DFT results

| compound | system | functional | remark | result |
|---|---|---|---|---|
| a single P adatom on Ru(10-10) | - | PBEsol | not checked against measurements | adatom adsorption energy E_ads (gas-phase atom as zero, negative if bound) -6.562 eV |
| baddeleyite-type hafnia | Sc-F pair (Sc_Hf–F_O), charge +1, spin 1/2, on the O site with 3 Hf at a mean 2.08 Å, about C1 symmetry, nucleus: Sc with 6 O at 2.09 to 2.21 Å and 1 F at 2.19 Å, part of the defect, 2.16 Å from the atom with the most spin | PBEsol on HSE06 geometries | not checked against measurements | nuclear quadrupole coupling constant of ⁴⁵Sc -17.4 MHz |